Computed values

gas-phase fragmentation [CoCl2(NH3)]⁻ (weakly associated fragments) → [CoCl2]⁻ + NH3 by ωB97M-V//ωB97X-D3(BJ) (remark: not checked against measurements) → 0 K dissociation energy 0.21 eV
bare Si(100) p(2×2) surface with tilted dimers, surface Si atom (bonded to 3 Si, and to N of the adsorbate; 0.3 Å below the adsorbate-free surface's top heavy atom) beside reacted SiH(NMe2)3 (split into C4H13N2Si (on Si) and C2H6N (on Si)), adsorbate coverage of 0.85 per nm² by PBEsol ΔSCF on r²SCAN+rVV10 geometries (remark: its lab check passed, but had no case like this; other products may be lower) → Si 2p3/2 XPS peak position on a binding-energy scale zeroed at the adsorbate-free surface's vacuum level and calibrated with one measured line 104.81 eV, Si 2p3/2 CLS relative to the substrate component 0.47 eV